GaAl3As2Sb2 (11-20) surface (P3m1, trigonal), 10.4 Å film | DFT-r2SCAN | surface energy 0.54 J/m2
Ca4Pt2Pd (0001) surface (R-3m, rhombohedral), 7.9 Å film | DFT-HSE06 (remark: doubtful: it includes the strain energy of another functional's geometry) | surface energy 0.53 J/m2
MgHf2C (R-3m), (11-20) surface, 8.1 Å film | DFT-r2SCAN | surface energy 2.19 J/m2
La2NiAu2 (010) surface (C2/m, monoclinic), 4.0 Å film | DFT-PBEsol | surface energy 1.10 J/m2
ScAlTa2O8 (010) surface (Cmmm, orthorhombic), 10.1 Å film | DFT-HSE06 | surface energy 0.50 J/m2
NbWMo2 (100) surface (Immm, orthorhombic), 6.3 Å film | optB88-vdW (remark: doubtful: it includes the strain energy of another functional's geometry) | surface energy 3.50 J/m2
ScCuIn (10-10) surface (P-62m, hexagonal), 19.0 Å film | DFT-PBEsol | surface energy 1.60 J/m2
Ti3Nb2Ru5 (P4/mmm), (110) surface, 8.7 Å film | DFT-r2SCAN | surface energy 2.45 J/m2
NiZrGeAs (100) surface (P4/nmm, tetragonal), 5.6 Å film | DFT-PBEsol | surface energy 1.83 J/m2
MnAu4Ag (101) surface (P4/mmm, tetragonal), 9.4 Å film | r2SCAN+rVV10 (remark: not the ground state; doubtful: it includes the strain energy of another functional's geometry) | surface energy 1.57 J/m2
YZr2N3 (001) surface (I4/mmm, tetragonal), 13.9 Å film | SevenNet-l3i5 (machine-learned potential) | surface energy 1.23 J/m2
Mg2Y2Cu (100) surface (Ibam, orthorhombic), 6.4 Å film | DFT-HSE06 (remark: doubtful: it includes the strain energy of another functional's geometry) | surface energy 1.13 J/m2
La2FeSnO6 (11-20) surface (R-3, rhombohedral), 8.7 Å film | r2SCAN+rVV10 (remark: not the ground state; doubtful: it includes the strain energy of another functional's geometry) | surface energy 1.12 J/m2
SrPdZnSn2 (100) surface (P4/nmm, tetragonal), 4.5 Å film | r2SCAN+D3(BJ) | surface energy 0.95 J/m2
CaMnNiP2 (100) surface (I-4m2, tetragonal), 3.8 Å film | PBEsol+SOC | surface energy 1.55 J/m2
LaAu4 (I4/mmm), (001) surface, 9.7 Å film | DFT-r2SCAN | surface energy 0.85 J/m2
Ni2AlP (010) surface (P21/c, monoclinic), 8.2 Å film | DFT (LDA) (remark: doubtful: it includes the strain energy of another functional's geometry) | surface energy 1.86 J/m2
MgPtPdGe (F-43m), (110) surface, 4.4 Å film | DFT-r2SCAN | surface energy 0.82 J/m2
Nb2CuAl3 (P63/mmc), (10-10) surface, 4.4 Å film | mBEEF (remark: doubtful: it includes the strain energy of another functional's geometry) | surface energy 2.10 J/m2
TiTaWRu (110) surface (P4mm, tetragonal), 8.9 Å film | DFT-r2SCAN | surface energy 2.96 J/m2
RbI3 (Pnma), (010) surface, 13.1 Å film | DFT-r2SCAN | surface energy 0.07 J/m2
WTiSi2C4 (11-20) surface (P3m1, trigonal), 4.7 Å film | HSE12s (remark: doubtful: it includes the strain energy of another functional's geometry) | surface energy 2.30 J/m2
VMo2 (010) surface (Cmcm, orthorhombic), 13.0 Å film | PET-MAD-S 1.6 (machine-learned potential) | surface energy 3.06 J/m2
Sc3Ir2Zn (110) surface (P4/mmm, tetragonal), 9.0 Å film | r2SCAN+SOC (remark: doubtful: it includes the strain energy of another functional's geometry) | surface energy 1.69 J/m2